Computed values

We ran DFT-HSE06 on skutterudite Sn3Ir2Se3 (R-3) and found that its computed minimum direct energy gap is 1.10 eV, its computed band gap in the presence of spin-orbit coupling is 1.12 eV and its computed min. direct gap (incl. SOC) is 1.12 eV.

We ran DFT-r2SCAN on ZrZn16 (Cmcm) and found that its density of states at the Fermi level is 0.22 per eV per atom.

We ran r2SCAN+U on Mn9(PO4)8 (P-1) and found that its magnetization is 0.055 T.

When Cs2NaSe2 (C2/m) is calculated with r2SCAN+rVV10, the volume is 36.6 Å^3/atom.

When CaPtRhO6 (P-31c) is calculated with DFT-r2SCAN, the average Bader charge of Ca is 1.67 e, the average Bader charge of Pt is 1.82 e, the average Bader charge of Rh is 1.85 e and the average Bader charge of O is -0.89 e.

We ran r2SCAN+rVV10 on W2MoTe2Se4 (P3m1) and found that its m*_DOS (electrons) is 1.6 mₑ, its effective conduction band density of states (300 K) is 4.9e+19 cm⁻³, its energy distance from the lowest conduction band to the next is 0.27 eV, its hole mass is 0.88 mₑ, its DOS effective mass m*_DOS (holes) is 1.7 mₑ and its valence-band effective DOS at room temperature is 5.5e+19 cm⁻³.

When RbFeSi3O8 (P-1) is calculated with r2SCAN+U shifted to the HSE06 gap, the refractive index n at 10° from [010] (λ = 589 nm) is 1.58, the refractive index at 589 nm for light polarized at 35° to a is 1.59 and the n (λ = 589 nm, E at 51° to c) is 1.60.

When Zr5NbZn4 (P4/mmm) is calculated with DFT-r2SCAN, the density of states at the Fermi level is 0.67 per eV per atom.

When CaZn2TcN4 (Pmn21) is calculated with DFT-HSE06, the computed minimum direct energy gap is 1.51 eV.

When La2GaSbO7 (Imma) is calculated with DFT-r2SCAN, the first-neighbor distance r(Sb–O) is 1.99 angstrom, the first-neighbor distance r(Ga–O) is 2.02 angstrom and the first-neighbor distance r(La–O) is 2.27 angstrom.

We ran DFT-r2SCAN on Pu2Zn17 (R-3m) and found that its average Bader charge of Pu is 1.26 e and its average Bader charge of Zn is -0.15 e.

When Ag6ZnAl5 (C2/m) is calculated with DFT-r2SCAN, the Ag 4d partial density of states at the Fermi level per eV per Ag atom is 0.052, the Zn 3d partial density of states at the Fermi level per eV per Zn atom is 0.006 and the Al 3p partial density of states at the Fermi level per eV per Al atom is 0.26.